PdCo2Fe (space group P4/mmm); PBE; density of states within about 0.2 eV of the Fermi level 0.888 states/eV per atom; mean Fermi velocity 3.526 10⁵ m/s; spin polarisation near the Fermi level -65.16 %; largest spin moment on one atom 2.806 μB
MgGeO2 (space group Cmc21); PBEsol; volume 11.8 Å³ per atom